Calculated properties

According to r2SCAN+rVV10 with HSE06 band edges, a C$_{Se}$ center in 2H-WSe$_{2}$ (space group P6$_{3}$/mmc, no. 194) (optimal growth conditions for doping, C at 0 eV and Se at -0.72 eV on a chemical-potential scale where the pure elements are 0) (remark: not checked against measurements) has a formation energy E$_{f}$ of the defect with charge 0 for a Fermi level at the top of the valence band of 2.44 eV, a formation energy E$_{f}$ of the defect with charge -1 for a Fermi level at the top of the valence band of 3.25 eV and a formation energy for E$_{F}$ in the middle of the band gap of 2.44 eV.
According to PBEsol + transition-state theory with r2SCAN vibrations, Al8Mo3 (space group C2/m) (0.2 at.% excess Al, cell with β = 101°) (remark: the same calculation in r2SCAN missed its lab check on diffusion in compounds; a lower path may exist) has an activation energy for net-transport (not tracer) diffusion of Mo along the a axis at 300 °C of 4.53 eV, a base-10 logarithm of the net-transport diffusion coefficient of molybdenum along [100], as distinct from its tracer value, in cm²/s at 100 °C of -63.4, a base-10 logarithm of the net-transport diffusion coefficient of molybdenum along [100], as distinct from its tracer value, in cm²/s at 300 °C of -42.0 and a base-10 logarithm of the net-transport diffusion coefficient of molybdenum along [100], as distinct from its tracer value, in cm²/s at 400 °C of -36.1.